DFT results

[vdW-DF2] ZnSc4P4S (R3m, rhombohedral): hole mass (harmonic mean over directions) = 2.640 m_e
[DFT (r2SCAN)] CdZn5S4Te2 (P3m1): hole mass (harmonic mean over directions) = 0.322 m_e